indium arsenide in F-43m, No. 216, Li interstitial at the (111) coherent twin boundary, rotation twin, q = +1 by PBEsol on r²SCAN geometries (remark: not checked against measurements) -> minimum segregation energy over sites in the planar fault, for the side of the polar fault on which the defect has the lower energy, negative if bound to the fault 0.000 eV, minimum segregation energy over sites near the planar fault, for the side of the polar fault on which the defect has the lower energy, negative if bound to the fault -0.006 eV
aluminum in Fm-3m, No. 225, Al-site Ru at the energy barrier top for 1/6[11-2] shear on (111) by RPBE on r²SCAN geometries (remark: not checked against measurements) -> segregation energy at the site closest to the fault plane (negative = bound) 0.139 eV, ΔE<sub>seg</sub> (most favorable site near the fault, negative = segregation favored) -0.052 eV
osmium in P6<sub>3</sub>/mmc, No. 194, Ir_Os at the (0001) I2 stacking fault by RPBE on r²SCAN geometries (remark: not checked against measurements) -> segregation energy at the site closest to the fault plane (negative = bound) -0.179 eV
Ru in P63/mmc, Ca on Ru's site at the coherent twin boundary on (10-12) by RPBE on r²SCAN geometries (remark: not checked against measurements; the reference site may not be converged) -> segregation energy E<sub>seg</sub> at the fault-plane site with the smaller atomic volume, negative if segregation is favourable 0.302 eV, ΔE<sub>seg</sub> (most favorable site near the fault, negative = segregation favored) -1.295 eV
Rh in Fm-3m, Ni on Rh's site at the top of the slip by 1/6[11-2] on (111) by RPBE on r²SCAN geometries (remark: not checked against measurements; this method finds another magnetic state) -> segregation energy at the site closest to the fault plane (negative = bound) -0.079 eV
copper in Fm-3m, No. 225, tantalum replacing copper at the intrinsic stacking fault on the (111) plane by RPBE on r²SCAN geometries (remark: not checked against measurements) -> segregation energy at the site closest to the fault plane (negative = bound) 0.020 eV, ΔE<sub>seg</sub> (most favorable site near the fault, negative = segregation favored) -0.015 eV
δ-Ni<sub>2</sub>Si(100) slab in which one Si atom 0.6 Å below the Ni-terminated surface is replaced by Al, lattice constants ordered b < a < c by rev-vdW-DF2 (remark: this method missed its lab check on pure metals) -> energy of the impurity at this site relative to the same kind of site 3.5 Å deep (negative means more stable here) 0.21 eV
niobium in Im-3m, No. 229, silicon on a niobium site at a coherent twin boundary (CTB) on (112), laterally displaced from the ideal structure by RPBE on r²SCAN geometries (remark: not checked against measurements; the reference site may not be converged) -> segregation energy at the site closest to the fault plane (negative = bound) -0.145 eV
substitutional Mn at a lattice site 2.3 Å below the stepped Mo(321) surface by rev-vdW-DF2 (remark: this method missed its lab check on pure metals; reference state: its moment differs between functionals, so its structure may too) -> energy of the impurity at this site relative to the same kind of site 4.0 Å deep (negative means more stable here) -0.03 eV
Re in P63/mmc, Rh on Re's site at the I2 stacking fault on (0001) by PBEsol on r²SCAN geometries (remark: not checked against measurements) -> segregation energy at the site closest to the fault plane (negative = bound) 0.207 eV, ΔE<sub>seg</sub> (most favorable site near the fault, negative = segregation favored) -0.008 eV
substitutional Sn at the Si site 3.0 Å below the Co/Si-terminated CoSi(100) surface by BEEF-vdW on rescaled rev-vdW-DF2 geometries (remark: the same calculation in rev-vdW-DF2 missed its lab check on pure metals) -> energy of the impurity at this site relative to the same kind of site 4.4 Å deep (negative means more stable here) -0.10 eV
CdTe in F-43m, interstitial Na at the coherent twin boundary on (111), a rotation twin, charge +1 by r²SCAN (remark: not checked against measurements) -> minimum segregation energy over sites in the planar fault, for the side of the polar fault on which the defect has the lower energy, negative if bound to the fault -0.155 eV